Relaxed structures from a DFT study of GeH4 adsorbed on hydroxylated bixbyite In2O3(111), with 3.4 bridging OH per nm²

They can include metastable forms and reference structures, such as a clean host or a free molecule. Learned potentials proposed many of the starting structures, and made any amorphous part.

A slab (GeH16In48O78), relaxed in r2SCAN+rVV10 with the first 49 atoms held:
143
Lattice="14.3236 0 0 -7.1618 12.4046 0 0 0 28" pbc="T T F"
H 4.276 0.312 5.001
H 11.913 3.546 5
H 5.291 8.563 5
H 0.086 6.326 5.257
H -1.729 9.163 5.256
H 1.632 9.319 5.257
O 4.125 0.157 5.938
O 12.12 3.493 5.937
O 5.232 8.755 5.94
O -0.043 6.332 6.211
O 1.694 9.202 6.211
O -1.659 9.272 6.21
O 3.449 5.996 6.622
O -3.696 6.417 6.621
O 0.241 12.394 6.621
O 8.838 3.029 6.812
O 5.363 3.233 6.812
O 7.277 6.14 6.812
O 10.528 0.131 6.859
O 2.008 3.218 6.858
O 8.942 9.053 6.859
In -1.904 5.331 7.169
In 3.492 8.091 7.17
In -1.595 11.385 7.169
In 3.666 1.933 7.328
In 7.031 1.986 7.265
In 10.812 2.209 7.328
In 9.084 5.096 7.264
In 5.364 5.319 7.264
In 7 8.26 7.328
In -0.003 8.269 7.389
In 1.7 5.216 7.525
In -3.497 8.32 7.525
In 1.79 11.269 7.525
In 0.347 2.245 7.673
In -5.394 10.978 7.673
In 5.04 11.583 7.672
O 1.87 0.644 7.817
O 12.826 1.298 7.816
O 6.782 10.46 7.818
O -0.257 4.351 8.133
O 3.517 10.007 8.134
O -3.268 10.448 8.133
O 5.279 0.783 8.196
O 11.002 4.181 8.196
O 5.197 7.437 8.195
O -1.653 7.294 8.305
O 1.667 7.327 8.305
O -0.021 10.185 8.306
O 7.313 2.247 9.327
O 5.449 4.944 9.327
O 8.717 5.21 9.327
O 10.551 1.843 9.525
O 3.479 2.343 9.525
O 7.448 8.217 9.524
O 1.94 4.881 9.69
O -3.907 8.28 9.69
O 1.96 11.645 9.69
O 0.29 2.021 9.848
O -5.559 11.139 9.849
O 5.262 11.647 9.848
In 2.056 0.873 10.168
In 5.414 1.283 10.205
In 12.535 1.345 10.168
In 10.501 4.048 10.205
In 5.563 7.071 10.204
In 6.886 10.184 10.168
In -0.001 4.139 10.314
In -3.58 10.332 10.313
In 3.573 10.336 10.314
In 7.159 4.134 10.365
In 8.758 1.199 10.46
In 3.818 4.217 10.459
In 1.784 6.925 10.456
In 8.902 6.986 10.459
In -2.06 7.393 10.456
In 0.268 10.489 10.456
O -0.296 6.249 10.774
O 1.894 9.025 10.773
O -1.605 9.533 10.773
O -1.934 3.385 10.948
O 5.193 9.038 10.948
O -3.266 12.384 10.948
O 6.875 0.051 11.129
O 10.838 5.929 11.129
O 3.765 6.422 11.128
O 5.599 3.041 11.375
O 8.886 3.33 11.375
O 6.992 6.032 11.375
O 12.646 0.94 12.313
O 1.65 0.98 12.313
O 7.183 10.482 12.313
O 9.132 0.847 12.462
O 0.265 3.947 12.494
O 3.326 4.07 12.461
O 9.02 7.486 12.461
O -3.879 10.199 12.494
O 3.607 10.661 12.494
O 1.492 6.974 12.793
O -1.871 7.623 12.793
O 0.372 10.211 12.793
In -0.351 6.033 12.956
In 2.109 9.086 12.955
In -1.765 9.689 12.955
In -1.697 3.053 13.109
In 5.363 9.41 13.109
In -3.673 12.345 13.109
In 14.321 -0.001 13.209
In 7.329 0.007 13.321
In 3.5 6.051 13.321
In 10.649 6.345 13.321
In 8.962 2.953 13.448
In 5.235 3.163 13.447
In 7.28 6.286 13.447
In 10.833 0.174 13.463
In 1.893 2.933 13.463
In 8.753 9.295 13.463
O -2.012 5.053 13.772
O 3.788 8.136 13.772
O -1.783 11.618 13.772
O 7.053 2.12 13.893
O 8.956 5.05 13.893
O 5.468 5.233 13.893
O 3.675 1.839 14.044
O 10.889 2.265 14.044
O 6.914 8.299 14.044
O 0.029 1.94 14.403
O -5.5 11.407 14.403
O 5.464 11.462 14.403
O 2.181 4.784 14.709
O -4.114 8.12 14.71
O 1.924 11.903 14.709
H -0.11 1.948 15.356
H 5.527 11.337 15.356
H -5.423 11.523 15.356
H -0.344 6.886 15.468
H 1.391 8.678 15.471
H -1.03 9.284 15.467
H 2.436 4.709 15.633
H -4.31 7.934 15.633
H 1.862 12.162 15.633
Ge 0.005 8.283 15.973
H 0.003 8.283 17.494

A slab (GeH16In48O78), relaxed in r2SCAN+rVV10 with the first 49 atoms held:
143
Lattice="14.3236 0 0 -7.1618 12.4046 0 0 0 28" pbc="T T F"
H 4.276 0.312 5.001
H 11.913 3.546 5
H 5.291 8.563 5
H 0.086 6.326 5.257
H -1.729 9.163 5.256
H 1.632 9.319 5.257
O 4.125 0.157 5.938
O 12.12 3.493 5.937
O 5.232 8.755 5.94
O -0.043 6.332 6.211
O 1.694 9.202 6.211
O -1.659 9.272 6.21
O 3.449 5.996 6.622
O -3.696 6.417 6.621
O 0.241 12.394 6.621
O 8.838 3.029 6.812
O 5.363 3.233 6.812
O 7.277 6.14 6.812
O 10.528 0.131 6.859
O 2.008 3.218 6.858
O 8.942 9.053 6.859
In -1.904 5.331 7.169
In 3.492 8.091 7.17
In -1.595 11.385 7.169
In 3.666 1.933 7.328
In 7.031 1.986 7.265
In 10.812 2.209 7.328
In 9.084 5.096 7.264
In 5.364 5.319 7.264
In 7 8.26 7.328
In -0.003 8.269 7.389
In 1.7 5.216 7.525
In -3.497 8.32 7.525
In 1.79 11.269 7.525
In 0.347 2.245 7.673
In -5.394 10.978 7.673
In 5.04 11.583 7.672
O 1.87 0.644 7.817
O 12.826 1.298 7.816
O 6.782 10.46 7.818
O -0.257 4.351 8.133
O 3.517 10.007 8.134
O -3.268 10.448 8.133
O 5.279 0.783 8.196
O 11.002 4.181 8.196
O 5.197 7.437 8.195
O -1.653 7.294 8.305
O 1.667 7.327 8.305
O -0.021 10.185 8.306
O 7.313 2.246 9.328
O 5.449 4.943 9.326
O 8.717 5.21 9.327
O 10.551 1.843 9.525
O 3.479 2.342 9.525
O 7.448 8.217 9.524
O 1.94 4.882 9.69
O -3.907 8.28 9.69
O 1.959 11.646 9.69
O 0.29 2.021 9.848
O -5.559 11.138 9.849
O 5.262 11.647 9.848
In 2.056 0.872 10.167
In 5.414 1.282 10.206
In 12.535 1.345 10.168
In 10.501 4.049 10.205
In 5.564 7.071 10.204
In 6.886 10.185 10.168
In -0.002 4.14 10.313
In -3.58 10.331 10.316
In 3.574 10.337 10.313
In 7.159 4.133 10.365
In 8.759 1.198 10.461
In 3.818 4.217 10.46
In 1.786 6.925 10.454
In 8.902 6.986 10.459
In -2.06 7.393 10.457
In 0.266 10.488 10.455
O -0.299 6.25 10.774
O 1.892 9.027 10.771
O -1.604 9.529 10.78
O -1.935 3.386 10.948
O 5.192 9.038 10.948
O -3.267 12.383 10.947
O 6.875 0.049 11.13
O 10.838 5.929 11.132
O 3.768 6.422 11.127
O 5.599 3.04 11.376
O 8.887 3.329 11.376
O 6.993 6.031 11.374
O 12.645 0.941 12.313
O 1.649 0.98 12.312
O 7.181 10.484 12.313
O 9.131 0.847 12.463
O 0.264 3.947 12.492
O 3.326 4.07 12.462
O 9.019 7.487 12.459
O -3.878 10.198 12.498
O 3.607 10.663 12.492
O 1.497 6.971 12.778
O -1.873 7.622 12.812
O 0.372 10.209 12.803
In 2.107 9.085 12.95
In -0.347 6.034 12.956
In -1.763 9.691 12.963
In -1.696 3.055 13.11
In 5.358 9.411 13.109
In -3.674 12.346 13.109
In 14.32 0 13.209
In 7.33 0.009 13.324
In 3.5 6.052 13.32
In 10.647 6.345 13.323
In 8.962 2.954 13.448
In 5.234 3.164 13.448
In 7.28 6.287 13.446
In 10.833 0.175 13.464
In 1.892 2.934 13.463
In 8.748 9.296 13.462
O -2.007 5.056 13.778
O 3.779 8.14 13.777
O -1.783 11.626 13.768
O 7.053 2.123 13.893
O 8.956 5.05 13.893
O 5.467 5.234 13.891
O 3.673 1.84 14.045
O 10.889 2.267 14.043
O 6.907 8.298 14.04
O 0.028 1.941 14.403
O -5.502 11.408 14.403
O 5.462 11.462 14.404
O 2.17 4.79 14.7
O -4.141 8.115 14.715
O 1.927 11.9 14.706
H 0.313 7.501 15.157
H -0.11 1.949 15.356
H 5.523 11.337 15.357
H -5.426 11.525 15.356
H -1.3 9.373 15.459
H 2.393 4.737 15.633
H -4.345 7.925 15.636
H 1.864 12.126 15.638
Ge -0.718 8.116 16.106
H -1.816 7.111 16.39
H -0.005 8.521 17.389

A slab (GeH16In48O78), relaxed in r2SCAN+rVV10 with the first 49 atoms held:
143
Lattice="14.3236 0 0 -7.1618 12.4046 0 0 0 28" pbc="T T F"
H 4.276 0.312 5.001
H 11.913 3.546 5
H 5.291 8.563 5
H 0.086 6.326 5.257
H -1.729 9.163 5.256
H 1.632 9.319 5.257
O 4.125 0.157 5.938
O 12.12 3.493 5.937
O 5.232 8.755 5.94
O -0.043 6.332 6.211
O 1.694 9.202 6.211
O -1.659 9.272 6.21
O 3.449 5.996 6.622
O -3.696 6.417 6.621
O 0.241 12.394 6.621
O 8.838 3.029 6.812
O 5.363 3.233 6.812
O 7.277 6.14 6.812
O 10.528 0.131 6.859
O 2.008 3.218 6.858
O 8.942 9.053 6.859
In -1.904 5.331 7.169
In 3.492 8.091 7.17
In -1.595 11.385 7.169
In 3.666 1.933 7.328
In 7.031 1.986 7.265
In 10.812 2.209 7.328
In 9.084 5.096 7.264
In 5.364 5.319 7.264
In 7 8.26 7.328
In -0.003 8.269 7.389
In 1.7 5.216 7.525
In -3.497 8.32 7.525
In 1.79 11.269 7.525
In 0.347 2.245 7.673
In -5.394 10.978 7.673
In 5.04 11.583 7.672
O 1.87 0.644 7.817
O 12.826 1.298 7.816
O 6.782 10.46 7.818
O -0.257 4.351 8.133
O 3.517 10.007 8.134
O -3.268 10.448 8.133
O 5.279 0.783 8.196
O 11.002 4.181 8.196
O 5.197 7.437 8.195
O -1.653 7.294 8.305
O 1.667 7.327 8.305
O -0.021 10.185 8.306
O 7.312 2.249 9.327
O 5.444 4.945 9.328
O 8.715 5.21 9.326
O 10.551 1.843 9.524
O 3.479 2.342 9.526
O 7.447 8.216 9.523
O 1.94 4.882 9.69
O -3.907 8.281 9.691
O 1.961 11.646 9.689
O 0.291 2.021 9.848
O -5.558 11.137 9.85
O 5.263 11.647 9.848
In 2.056 0.871 10.167
In 5.413 1.282 10.205
In 12.536 1.345 10.168
In 10.501 4.048 10.205
In 5.559 7.071 10.205
In 6.887 10.183 10.169
In 0 4.139 10.314
In -3.58 10.33 10.318
In 3.575 10.337 10.313
In 7.157 4.134 10.366
In 8.759 1.2 10.458
In 3.816 4.216 10.463
In 1.783 6.927 10.455
In 8.9 6.986 10.457
In -2.061 7.392 10.457
In 0.269 10.49 10.453
O -0.294 6.251 10.774
O 1.893 9.026 10.774
O -1.602 9.532 10.774
O -1.934 3.385 10.947
O 5.192 9.037 10.948
O -3.266 12.381 10.948
O 6.878 0.052 11.126
O 10.836 5.929 11.129
O 3.76 6.425 11.133
O 5.596 3.04 11.377
O 8.885 3.331 11.375
O 6.99 6.032 11.374
O 12.647 0.941 12.312
O 1.65 0.979 12.312
O 7.183 10.481 12.313
O 9.135 0.85 12.46
O 0.265 3.947 12.491
O 3.324 4.072 12.464
O 9.018 7.489 12.455
O -3.869 10.195 12.508
O 3.609 10.664 12.491
O 1.483 6.983 12.809
O -1.879 7.62 12.797
O 0.375 10.215 12.798
In -0.355 6.034 12.954
In 2.109 9.09 12.953
In -1.751 9.69 12.954
In -1.695 3.054 13.109
In 5.361 9.411 13.11
In -3.674 12.347 13.108
In 7.159 12.403 13.209
In 7.335 0.017 13.319
In 3.494 6.053 13.327
In 10.645 6.346 13.324
In 8.964 2.957 13.448
In 5.233 3.166 13.45
In 7.277 6.287 13.445
In 10.835 0.177 13.463
In 1.891 2.933 13.466
In 8.751 9.293 13.467
O -2.011 5.054 13.774
O 3.782 8.142 13.775
O -1.775 11.636 13.76
O 7.055 2.127 13.892
O 8.954 5.052 13.893
O 5.465 5.236 13.892
O 3.674 1.839 14.046
O 10.891 2.268 14.042
O 6.909 8.298 14.044
O 0.028 1.939 14.403
O -5.505 11.406 14.403
O 5.463 11.461 14.403
O 2.175 4.783 14.701
O -4.157 8.087 14.739
O 1.928 11.904 14.7
H -1.346 9.179 15.261
H -0.11 1.948 15.356
H 5.526 11.337 15.356
H -5.428 11.519 15.357
H 2.373 4.744 15.641
H -4.443 7.842 15.624
H 1.863 12.105 15.638
H -3.178 10.663 16.119
Ge -1.817 10.069 16.42
H -0.779 11.146 16.677
H -1.921 9.146 17.634
